Q: What does r2SCAN+rVV10 give for LaAg₃Se₃ in R3̄?
A: The isochoric specific heat capacity (298 K) is 0.243 J/(g K).

Q: What does r²SCAN give for Mg3ZnO4 in P-43m?
A: The isochoric specific heat capacity (298 K) is 0.729 J/(g K).

Task: estimate the r²SCAN result for Ga₄SiO₈ in C2/m.
Answer: isochoric specific heat capacity (298 K) 0.520 J/(g K)

Task: estimate the r²SCAN result for terbium oxide hydroxide (TbO(OH)) in P2₁/m.
Answer: isochoric specific heat capacity (298 K) 0.372 J/(g K)

Task: estimate the r²SCAN result for Na4Mg(SCN)6 in P-31c.
Answer: isochoric specific heat capacity (298 K) 0.938 J/(g K)

Q: What does r²SCAN give for Mg₃CrN₄ in Pmn2₁?
A: The isochoric specific heat capacity (298 K) is 0.758 J/(g K).

Task: estimate the r²SCAN result for Ruddlesden–Popper Sr3Ti2O7 in I4/mmm.
Answer: isochoric specific heat capacity (298 K) 0.517 J/(g K)

Task: estimate the r2SCAN+U result for orthorhombic LVOP.
Answer: isochoric specific heat capacity (298 K) 0.784 J/(g K)

Q: What does r2SCAN+U give for iron monoxide (FeO) in C2/c?
A: The isochoric specific heat capacity (298 K) is 0.583 J/(g K).

Task: estimate the r2SCAN+rVV10 result for In₂AlAsSe₃ in Cm.
Answer: isochoric specific heat capacity (298 K) 0.287 J/(g K)

Task: estimate the r2SCAN+rVV10 result for SrAg₂SnSeS₃ in P1.
Answer: isochoric specific heat capacity (298 K) 0.315 J/(g K)

Q: What does r²SCAN give for Sc₃RhO₆ in R3̄?
A: The isochoric specific heat capacity (298 K) is 0.560 J/(g K).

Q: What does r²SCAN give for NiMnSe₂ in P3̄m1?
A: The isochoric specific heat capacity (298 K) is 0.352 J/(g K).

Task: estimate the r²SCAN result for NdHO in P4/nmm.
Answer: isochoric specific heat capacity (298 K) 0.305 J/(g K)

Task: estimate the r²SCAN result for La₃YO₆ in R3̄.
Answer: isochoric specific heat capacity (298 K) 0.354 J/(g K)

Q: What does r2SCAN+U give for La₂MnO₆ in C2/c?
A: The isochoric specific heat capacity (298 K) is 0.411 J/(g K).

Q: What does r²SCAN give for SrAg2TiF8 in P2/m?
A: The isochoric specific heat capacity (298 K) is 0.521 J/(g K).

Task: estimate the r²SCAN result for lithium oxide bromide antiperovskite.
Answer: isochoric specific heat capacity (298 K) 0.886 J/(g K)

Task: estimate the r2SCAN+rVV10 result for La2TeS2 in P-3m1.
Answer: isochoric specific heat capacity (298 K) 0.251 J/(g K)

Q: What does r²SCAN give for Ti₂Ni₂GaBi in I4̄2d?
A: The isochoric specific heat capacity (298 K) is 0.281 J/(g K).

Task: estimate the r2SCAN+rVV10 result for Cd₂TeS in I4̄2d.
Answer: isochoric specific heat capacity (298 K) 0.247 J/(g K)

Q: What does r2SCAN+rVV10 give for strontium nitride iodide (Sr₂NI) in R3̄m?
A: The isochoric specific heat capacity (298 K) is 0.296 J/(g K).

Task: estimate the r²SCAN result for cubic scandium(III) nitride.
Answer: isochoric specific heat capacity (298 K) 0.635 J/(g K)

Task: estimate the r²SCAN result for GdY₃O₆ in C2.
Answer: isochoric specific heat capacity (298 K) 0.390 J/(g K)